Simulation summary

FePS (No. 14); hybrid DFT (HSE06); calculated direct band gap 1.59 eV
BiMgCs (No. 129); DFT (PBE); ρ 5.09 g/cm^3; cohesive energy of the solid 2.07 eV per atom
Al<sub>2</sub>CaSe<sub>4</sub> (No. 97); r2SCAN+rVV10; cell volume per atom 25 A^3/atom
MnLiF<sub>4</sub> (No. 12); r2SCAN+rVV10; ΔH<sub>f</sub> -3.0 eV per atom
ZrAg<sub>2</sub>Cs<sub>2</sub>Te<sub>4</sub> (No. 132); DFT (PBE); ΔH<sub>f</sub> -0.8 eV per atom
LuLiO<sub>2</sub> (No. 166); DFT (r2SCAN); ρ 7.66 g/cm^3; energy relative to competing phases 76 meV per atom
V<sub>2</sub>TaB<sub>2</sub> (No. 127); DFT (r2SCAN); ρ 9.43 g/cm^3; energy relative to competing phases 25 meV per atom; cohesive energy of the solid 6.72 eV per atom; DOS at E<sub>F</sub> 0.31 per eV per atom
AcSiO<sub>2</sub>N (No. 36); hybrid DFT (HSE06); calculated direct band gap 4.04 eV; ρ 6.92 g/cm^3; energy relative to competing phases 69 meV per atom
Al<sub>3</sub>Rh<sub>2</sub>Li (No. 164); DFT (r2SCAN); total magnetic moment per atom 0.0 μ_B/atom
Co<sub>2</sub>Sr<sub>3</sub>N<sub>4</sub> (No. 139); DFT (r2SCAN); total magnetic moment per atom 0.0 μ_B/atom
CrSb3 (Im-3); DFT (r2SCAN); ρ 6.40 g/cm^3; energy relative to competing phases 9 meV per atom; cohesive energy of the solid 2.84 eV per atom; DOS at E<sub>F</sub> 0.06 per eV per atom
(AsH2Cl)(PH2Cl) (P1); r2SCAN+D4; calculated band gap 3.7 eV